* WV₂ (Fd-3m): PET-MAD-S 1.6 (machine-learned potential) (remark: without LO-TO splitting) highest phonon wavenumber at q = 0 (without LO–TO splitting) 397 cm⁻¹
* Cu3Au-type ScPt₃, +4.5% uniaxial strain along [001]: PBEsol electrical resistivity at 300 K 18 micro-ohm cm
* AgAu3 (P-3m1): PBEsol calculated density 17.16 g/cm^3, avg. NN distance r_NN 2.862 angstrom, a-axis lattice constant 2.862 angstrom, length of lattice vector c 9.528 angstrom, avg. NN distance at the Au site (12 neighbors) 2.885 angstrom
* β-carborundum, -1.6% uniaxial strain along [110]: PBE+D3(BJ) m_e* 0.29 m_0; vs expt.: unstrained SiC (3C, F-43m): electron mass = 0.32 m_e (conductivity)